First-principles data

formula  symmetry  method  B0 [GPa]
cubic Ru3Ge4As3  Im-3m, No. 229  r2SCAN  159